Calculated properties

HSE06 gives a V_Rh⁰ center in RhCo2 (space group Fd-3m) (24-atom cell, Co-rich) (remark: doubtful: it includes the strain energy of another functional's geometry) an energy of formation of 1.86 eV.

rev-vdW-DF2 gives a V_N⁰ center (site 5 of 5) in Ga6N5Sb (space group Pm) (24-atom cell, from the pure elements) (remark: doubtful: it includes the strain energy of another functional's geometry) an energy of formation of 1.78 eV.

PBEsol+D3(BJ) gives a neutral Na vacancy (11-fold site) in CsNa2Bi (space group P-3m1) (32-atom cell, from the pure elements) (remark: doubtful: it includes the strain energy of another functional's geometry) an energy of formation of 1.71 eV.

HSE06 gives a V_S⁰ center (site 4 of 4) in a sheet of W2MoS4Te2 (27-atom cell, from the pure elements) (remark: doubtful: it includes the strain energy of another functional's geometry) an energy of formation of 3.56 eV.

HSE06 gives a V_Si⁰ center in PtNi3GeSi3 (space group R3) (32-atom cell, from the pure elements) (remark: doubtful: it includes the strain energy of another functional's geometry) an energy of formation of -1.26 eV.

r²SCAN predicts that a Hf_Nb⁰ center (site 1 of 3) in Hf2Ti3Nb3C4 (space group P3m1) (48-atom cell, from the pure elements) has an energy of formation of -0.29 eV.

HSE06 gives a neutral As vacancy in Mg2Pd3As2 (space group C2/m) (28-atom cell, from the pure elements) (remark: doubtful: it includes the strain energy of another functional's geometry) an energy of formation of 1.21 eV.

GGA-PBEsol predicts that a V_S⁰ center (site 4 of 4) in AgS2 (space group Cc) (36-atom cell, S-rich) has an energy of formation of 0.40 eV.

GGA-PBEsol predicts that a V_La⁰ center in La2Ru3RhGe4 (space group P-4m2) (30-atom cell, from the pure elements) has an energy of formation of 4.75 eV.

r²SCAN predicts that a Zr_Cu⁰ center (site 1 of 3) in YZr2Cu9 (space group R-3m) (36-atom cell, from the pure elements) has an energy of formation of 1.02 eV.

r2SCAN+rVV10 gives a neutral Si vacancy (site 7 of 14) in SnGeSi14 (space group R3m) (48-atom cell, from the pure elements) (remark: doubtful) an energy of formation of 3.75 eV.

r2SCAN+rVV10 gives a Vac_Sr⁰ center in SrAlVO5 (space group C2/c) (32-atom cell, from the pure elements) (remark: doubtful: it includes the strain energy of another functional's geometry) an energy of formation of 9.78 eV.

PET-MAD-S 1.6 (machine-learned potential) gives a Vac_Si⁰ center (10-fold site) in ordered Hf0.5Ti0.5V4Si3 (space group C2) (32-atom cell, from the pure elements) an energy of formation of 3.24 eV.

r²SCAN gives a V_Pt⁰ center (next to 8 Pt and 4 Ti) in YTiPt6 (space group P4/mmm) (32-atom cell, from the pure elements) an energy of formation of 2.11 eV.

HSE06 predicts that a H_i⁰ center in BaIrSbO6 (space group P312) (27-atom cell, from the pure elements) (remark: doubtful: it includes the strain energy of another functional's geometry) has an energy of formation of -0.93 eV.

MACE-MPA-0 (machine-learned potential) predicts that a V_O⁰ center in K2LaO6I (space group Fm-3m) (40-atom cell, from the pure elements) has an energy of formation of 2.37 eV.